Calculations on BaScPt₂Zn (space group I4̄m2) with GGA-PBEsol yield a computed band gap of 0.0 eV.

With GGA-PBEsol, we obtain for ThSeF₂ (space group Pmmn) a computed smallest direct gap of 2.068 eV.

With SevenNet-l3i5 (machine-learned potential), we obtain for KNaLiAlH₆ (space group F4̄3m) (remark: doubtful: the cell and its end members may not have kept one structure) an energy of mixing from K2LiAlH6 and Na2LiAlH6 in the Fm-3m structure of 9.933 meV/atom.

With MACE-MPA-0 (machine-learned potential), we obtain for CdAl₃N (space group Pm3̄m) (remark: without LO-TO splitting) a highest zone-center phonon frequency of 660 cm-1.